When monoclinic Ag$_2$CaLa$_2$SrTe$_6$ in Pm, No. 6 is calculated with HSE06 (remark: doubtful: it includes the strain energy of another functional's geometry), the energy relative to the composition-weighted average of CaLaAgTe$_3$ and SrLaAgTe$_3$ in their P21/m forms is 2.425 meV/atom.